Simulation summary

According to DFT (r2SCAN), In-substituted wurtzite GaN (16.7% cation-site substitution) ((0001) film, +3% epitaxial strain, one Ga40In8N48 SQS supercell) (remark: not checked against measurements) has a piezoelectric coupling coefficient kt^2 of 4.6 %.